Simulation summary

TASK run on Co2Fe in I4/mcm, (101) surface, 8.6 Å film finished: work function = 3.49 eV
GGA-PBEsol run on Pb4S3Se in Fmm2 finished: lattice constant a = 8.424 Å, lattice constant b = 11.91 Å, lattice constant c = 8.426 Å